According to evGW0@r²SCAN, C$_{6}$H$_{12}$S$_{2}$ (space group P-1) (P = 0.5 GPa) has a theoretical minimum direct energy gap of 5.284 eV.

At the rMS-RPBEl level, Pb$_{2}$MnO$_{3}$ (space group P-3m1) shows a max. atomic spin moment m$_{s}$ of 3.837 Bohr magnetons.

According to r²SCAN-L, VPt$_{2}$S$_{2}$Se$_{4}$ (space group P3m1) (magnetic ordering: ferromagnetic) has a magnetization M of 0.13 μB/atom.

According to DFT-HSE06, Pb$_{2}$SrCaSe$_{4}$ (space group P2/m) has an effective mass of electrons of 0.23 m_e.

At the DFT-HSE06 level, La$_{3}$Cu$_{4}$Ge$_{4}$ (space group I-43m) shows a mean density of states in a window of roughly ±0.4 eV centred on E$_{F}$ of 0.396 states/eV per atom.

At the HISS+SOC level, C$_{26}$H$_{10}$N$_{4}$O$_{4}$ (space group P-1) shows a theoretical band gap E$_{g}$ of 0.73 eV.

According to PET-OMAD-S (machine-learned potential), a nanosheet of InS has an average in-plane Young's modulus of the sheet of 50.60 N/m.

According to r²SCAN+D3(BJ), stannite Cu2ZnGeSe4 (space group I-42m) (remark: doubtful: it includes the strain energy of another functional's geometry) has a formation energy per atom of -0.41 eV per atom.